| Compound | Symmetry | System | experiment | Theory | Remark | Enthalpy of formation [eV atom⁻¹] |
|---|---|---|---|---|---|---|
| orthorhombic CaVMn2O7 (calcium vanadium manganese oxide) | Pmmn, no. 59 | - | - | PBE+U | - | -2.1 |
| cubic perovskite calcium hafnate | Pm-3m, no. 221 | - | CaHfO3 (Pnma): formation enthalpy = -425.1 kcal/mol (298 K) | PBEsol | doubtful | -3.4 |
| orthorhombic La4Mn3FeSi4 (lanthanum manganese iron silicide) | Pmm2, no. 25 | - | - | PET-OMat-S (machine-learned potential) | - | -0.5 |
| trigonal ordered Hf0.8Zr0.2Se2 | P-3m1, no. 164 | - | - | optB88-vdW | doubtful: it includes the strain energy of another functional's geometry | -1.4 |
| tetragonal NiIn4 intermetallic | I4/mmm, no. 139 | - | - | r²SCAN | - | 0.0 |
| Ti3Nb2Al3 | P63/mcm | - | - | PET-MAD-S 1.6 (machine-learned potential) | - | -0.3 |
| tetragonal BaCaAs (barium calcium arsenide) | I4/mmm, no. 139 | - | - | LDA | - | -0.8 |
| trigonal AuIn intermetallic | P3m1, no. 156 | - | AuIn (phase not stated): formation enthalpy = -0.234 eV/atom (298.15 K) | PBE | - | -0.1 |
| tetragonal SnPbO2Te | I4mm, no. 107 | - | - | r2SCAN+rVV10 | - | -1.0 |
| cubic lithium bismuthide | - | - | formation enthalpy = -224 kJ/mol (BiF3 type (D0_3), 298 K) | PBE | - | -0.5 |
| orthorhombic V2SeO4F2 | Imma, no. 74 | - | - | PBE+U | - | -2.3 |
| TaMo5N6 | P-6m2 | - | - | PBE | - | -0.4 |
| B2NP | P-4m2 | - | - | WC | - | -0.4 |
| NbTa2MoS8 | P-6m2 | - | - | LDA | doubtful: it includes the strain energy of another functional's geometry | -1.2 |
| Sn3ZnO4 | R3m | - | - | LDA | - | -1.4 |
| W4S5Se3 | Pm | Pm order with 54% unlike pairs | - | PBE+D3(BJ) | - | -0.8 |